Within r²SCAN+rVV10, the reaction Zr* + 4 F* + 2 SiBr4(g) → Zr vacancy + ZrF2Br2(g) + 2 SiFBr3(g) at a top Zr atom (originally bonded to 6 F) on β-ZrF₄(100) slab (lateral cell area of 1.54 nm²) (remark: this method missed its lab check on which materials etch) is found to have an overall reaction energy, normalized per atom removed of 2.71 eV.
Within HSE06-D3(BJ)//r²SCAN+rVV10, the reaction Hf* + 4 F* + SiBr4(g) → Hf vacancy + HfF3Br(g) + SiFBr3(g) at a top Hf atom (originally bonded to 6 F) on amorphous-state HfOF₂ (lateral cell area of 1.39 nm²) (remark: r2SCAN+rVV10 missed its lab check on which materials etch; one site of one small amorphous model) is found to have an overall reaction energy, normalized per atom removed of 2.25 eV.
Within rev-vdW-DF2//r²SCAN+rVV10, the etch reaction CaO(s) + 2 H(Me2amd)(g) → Ca(Me2amd)2(g) + H2O(g) (Me2amd = N,N'-dimethylacetamidinate) of bulk solid phase of CaO (space group Fm-3m) (remark: only r2SCAN+rVV10 has a lab check's verdict) is found to have an overall reaction energy, normalized per atom removed of 1.93 eV.
The reaction Ti* + 4 HCOOH(g) → Ti vacancy holding 4 H + Ti(HCOO)4(g) at a top Ti atom (originally bonded to 5 O) on bare anatase TiO₂(101) (lateral cell area of 1.55 nm²) was studied in rev-vdW-DF2//r²SCAN+rVV10 (remark: r2SCAN+rVV10 missed its lab check on which materials etch; the last uptake includes an O atom's return to its site), where its overall reaction energy, normalized per atom removed equals -0.47 eV.
The reaction Hf* + 4 F* + pyridine(g) → HfF4(py)(g) (py = pyridine) at the added Hf atom (originally bonded to 6 F) on HfF₄(100) slab with one more HfF₄ unit (lateral cell area of 1.52 nm²) was studied in r²SCAN+rVV10 (remark: not checked against measurements), where its overall reaction energy, normalized per atom removed equals 0.92 eV.
Within RPBE//r²SCAN+rVV10, the reaction Cu* + HCl(g) + PMe3(g) → CuCl(PMe3)(g) + 0.5 H2(g) at the added Cu atom (originally bonded to 3 Cu) on adatom on Cu(111) (lateral cell area of 1.37 nm²) (remark: not checked against measurements) is found to have an overall reaction energy, normalized per atom removed of -1.27 eV.
Within HSE06-D3(BJ)//r²SCAN+rVV10, the etch reaction 1/2 Ga2O3(s) + 3 HCl(g) + pyridine(g) → GaCl3(py)(g) + 1.5 H2O(g) (py = pyridine) of bulk solid phase of Ga₂O₃ (space group C2/m) (remark: only r2SCAN+rVV10 has a lab check's verdict) is found to have an overall reaction energy, normalized per atom removed of -1.65 eV.
The reaction Hf* + 4 F* + 2 Zn(C2H5)2(g) → Hf vacancy + HfF2(C2H5)2(g) + 2 ZnF(C2H5)(g) at a top Hf atom (originally bonded to 5 F and 1 O) on amorphous HfO₂ surface with an F coverage of 6.7 nm⁻² (lateral cell area of 1.19 nm²) was studied in rev-vdW-DF2//r²SCAN+rVV10 (remark: r2SCAN+rVV10 missed its lab check on which materials etch; one patch of a glass that a learned potential made; the surface is metastable, as it has a lower form), where its overall reaction energy, normalized per atom removed equals 5.59 eV.
Within ωB97M-V//r²SCAN+rVV10, the etch reaction ZnCl2(s) + HNMe2(g) → ZnCl(NMe2)(g) + HCl(g) of bulk solid phase of ZnCl₂ (space group Pna21) (remark: only r2SCAN+rVV10 has a lab check's verdict) is found to have an overall reaction energy, normalized per atom removed of 2.86 eV.
The reaction Sr* + 2 F* + CH3OH(g) → Sr vacancy + SrF(OCH3)(g) + HF(g) at a top Sr atom (originally bonded to 7 F) on SrF₂ surface with (111) orientation (lateral cell area of 1.29 nm²) was studied in HSE06-D3(BJ)//r²SCAN+rVV10 (remark: r2SCAN+rVV10 missed its lab check on which materials etch), where its overall reaction energy, normalized per atom removed equals 7.33 eV.
Within RPBE//r²SCAN+rVV10, the reaction Zn* + 2 F* + HI(g) → Zn vacancy + ZnFI(g) + HF(g) at a top Zn atom (originally bonded to 4 F and 1 O) on fluorine-passivated wurtzite ZnO(101̄0) with 11.9 fluorine atoms per nm² (lateral cell area of 1.34 nm²) (remark: r2SCAN+rVV10 missed its lab check on which materials etch; the surface is metastable, as it has a lower form) is found to have an overall reaction energy, normalized per atom removed of 0.51 eV.
Within r²SCAN+rVV10, the reaction Mo* + Hacac(g) → Mo(acac)(g) + 0.5 H2(g) at the added Mo atom (originally bonded to 4 Mo) on Mo(110) with an adatom (1.75 nm² cell) (remark: not checked against measurements; another spin state is close in energy) is found to have an overall reaction energy, normalized per atom removed of 3.81 eV.
Within r²SCAN+rVV10, the reaction Al* + 3 F* + 3 H2(g) → Al vacancy + AlH3(g) + 3 HF(g) at a top Al atom (originally bonded to 5 F) on amorphous-state AlF₃ (lateral cell area of 1.39 nm²) (remark: this method missed its lab check on which materials etch; one site of one small amorphous model) is found to have an overall reaction energy, normalized per atom removed of 9.74 eV.
The etch reaction InF3(s) + 3 HCl(g) → InCl3(g) + 3 HF(g) of bulk solid phase of InF₃ (space group R-3c) was studied in rev-vdW-DF2//r²SCAN+rVV10 (remark: only r2SCAN+rVV10 has a lab check's verdict), where its overall reaction energy, normalized per atom removed equals 1.17 eV.
Within RPBE//r²SCAN+rVV10, the reaction Zr* + 4 F* + 4 SiCl4(g) → Zr vacancy + ZrCl4(g) + 4 SiFCl3(g) at a top Zr atom (originally bonded to 6 F) on amorphous-state ZrF₄ (lateral cell area of 1.39 nm²) (remark: r2SCAN+rVV10 missed its lab check on which materials etch; one site of one small amorphous model) is found to have an overall reaction energy, normalized per atom removed of 0.46 eV.
The reaction La* + 3 F* + NMe3(g) → La vacancy + LaF3(NMe3)(g) at a top La atom (originally bonded to 9 F) on LaF3(0001) (1.33 nm² cell) was studied in r²SCAN+rVV10 (remark: not checked against measurements), where its overall reaction energy, normalized per atom removed equals 5.15 eV.
The reaction Al* + 3 F* + 3 Hacac(g) → Al vacancy + Al(acac)3(g) + 3 HF(g) at a top Al atom (originally bonded to 3 O and 3 F) on F-terminated α-Al₂O₃(0001) (15.3 F/nm²) (lateral cell area of 1.37 nm²) was studied in ωB97M-V//r²SCAN+rVV10 (remark: r2SCAN+rVV10 missed its lab check on which materials etch), where its overall reaction energy, normalized per atom removed equals 3.33 eV.
The reaction Zr* + 4 F* + 4 Ga(NMe2)3(g) → Zr vacancy + Zr(NMe2)4(g) + 4 GaF(NMe2)2(g) at a top Zr atom (originally bonded to already come out onto the surface, 6.4 Å from its site, and has 6 F) on fluorinated m-ZrO₂(1̄11), F areal density 18.0 × 10¹⁴ cm⁻² (rebuilt surface geometry, in-plane cell area 1.33 nm²) was studied in RPBE//r²SCAN+rVV10 (remark: r2SCAN+rVV10 missed its lab check on which materials etch; the surface has many rebuilt forms, and lower ones may exist; the surface is metastable, as it has a lower form), where its overall reaction energy, normalized per atom removed equals 2.59 eV.
Within r²SCAN+rVV10, the etch reaction Co(s) + 2 HCl(g) + 2 PMe3(g) → CoCl2(PMe3)2(g) + H2(g) of crystalline Co (space group P63/mmc) (remark: another spin state is close in energy) is found to have an overall reaction energy, normalized per atom removed of -2.12 eV.
Within r²SCAN+rVV10, the etch reaction NiCl2(s) + PF3(g) → NiCl2(PF3)(g) of bulk solid phase of NiCl₂ (space group R-3m) (remark: another spin state is close in energy) is found to have an overall reaction energy, normalized per atom removed of 1.80 eV.
The reaction Li* + F* + HCOOH(g) → Li vacancy + Li(HCOO)(g) + HF(g) at a top Li atom (originally bonded to 5 F) on LiF surface with (100) orientation (lateral cell area of 1.18 nm²) was studied in r²SCAN+rVV10 (remark: this method missed its lab check on which materials etch), where its overall reaction energy, normalized per atom removed equals 3.74 eV.
The etch reaction 1/2 Sc2O3(s) + 3 Hacac(g) → Sc(acac)3(g) + 1.5 H2O(g) of bulk Sc2O3 (space group Ia-3) was studied in rev-vdW-DF2//r²SCAN+rVV10 (remark: only r2SCAN+rVV10 has a lab check's verdict), where its overall reaction energy, normalized per atom removed equals -0.10 eV.
The reaction Y* + 3 F* + H(Me2amd)(g) → Y vacancy + YF2(Me2amd)(g) + HF(g) (Me2amd = N,N'-dimethylacetamidinate) at a top Y atom (originally bonded to 8 F) on YF₃ surface with (010) orientation (lateral cell area of 1.66 nm²) was studied in rev-vdW-DF2//r²SCAN+rVV10 (remark: r2SCAN+rVV10 missed its lab check on which materials etch), where its overall reaction energy, normalized per atom removed equals 5.61 eV.
Within rev-vdW-DF2//r²SCAN+rVV10, the reaction Sn* + 4 F* + Ga(NMe2)3(g) → Sn vacancy + SnF3(NMe2)(g) + GaF(NMe2)2(g) at a top Sn atom (originally bonded to 6 F) on SnF₄ surface with (001) orientation (lateral cell area of 1.65 nm²) (remark: r2SCAN+rVV10 missed its lab check on which materials etch) is found to have an overall reaction energy, normalized per atom removed of 2.84 eV.